Computed values

* all-amorphous Al2O3-on-InGaZnO4 stack, O atom (bonded to 1 Ga at 1.97 Å, 1 Zn at 2.09 Å and 2 In at 2.11 to 2.45 Å; 1.2 Å from the defect's centre; 6.8 Å into the amorphous InGaZnO4 from the interface) at an O vacancy (charge +2; 6.4 Å into the amorphous InGaZnO4 from the interface) in a stack: PBEsol ΔSCF on HSE06 geometries (remark: atoms' shifts narrowly missed their lab check; one small model of the interface; includes a wider rearrangement of the stack; atoms move off their sites; the defect has rebonded away from its first site) core-level O 1s binding-energy shift (relative to the same atom without the defect) 1.04 eV, initial-state part of the O 1s shift (relative to the same atom without the defect) 1.24 eV, final-state (screening) part of the O 1s shift (relative to the same atom without the defect) -0.20 eV
* Fe(CO)5 as a crystalline solid, molecular crystal, space group C2/c, 2 formula units per primitive cell: rev-vdW-DF2 (remark: this method missed its lab check on differences between like compounds; melting and decomposition are ignored; this method overstates metal-organics' vapor pressures, on average over tenfold; this functional's sublimation energies depend on the pseudopotentials) log10 of the vapor pressure in Pa (-100 °C) -1.0, log10 of the vapor pressure in Pa (-50 °C) 2.5, log10 of the vapor pressure in Pa (0 °C) 4.7, log10 of the vapor pressure in Pa (25 °C) 5.5, sublimation temperature at a vapor pressure of 1 Torr 216 K
* alpha-quartz SiO2 (P3221), carbon replacing silicon complexed with carbon replacing oxygen, charge -1, spin 1/2, about C1 symmetry, nucleus: O with 1 C at 1.42 Å and 1 Si at 1.61 Å, 2.41 Å from the atom with the most spin: HSE06 (remark: this charge is never the stable one) principal ¹⁷O hyperfine value (smallest in size) -22.4 MHz, principal ¹⁷O hyperfine value (middle in size) -22.8 MHz, principal ¹⁷O hyperfine value (largest in size) -30.9 MHz, core-polarization part of the isotropic ¹⁷O hyperfine coupling 1.43 MHz
* amorphous Ga2O3, metal with the most spin at an O vacancy holding one H (charge 0; with one electron trapped on metals): LAK on r²SCAN geometries (remark: not checked against measurements; a learned potential made the glass; the isotropic part lacks core polarization; such forms are almost never the stable ones; some sites may ionize in a larger cell) isotropic ⁶⁹Ga hyperfine coupling (mean over the 6 sites where it's bonded to 4 O) 2763 MHz